First-principles data

Task: estimate the HSE06 on r²SCAN geometries result for an H atom (neighbours Zn at 1.79 Å (which has 4 O), Zn at 1.82 Å (4 O); nearest O at 2.42 and 2.57 Å) with the most spin in its sphere at interstitial H (charge 0; as H on metal; nearest metals Zn at 1.8 Å, Zn at 1.8 Å, Zn at 3.4 Å, Zn at 3.4 Å and Ga at 3.5 Å) in amorphous InGaZnO4 of low density (5.53 g/cm³) (remark: a learned potential made the glass; this form is never the stable one in HSE06).
Answer: isotropic ¹H hyperfine coupling 1005 MHz, principal ¹H hyperfine value (smallest in size) 1003 MHz, principal ¹H hyperfine value (middle in size) 1004 MHz and principal ¹H hyperfine value (largest in size) 1007 MHz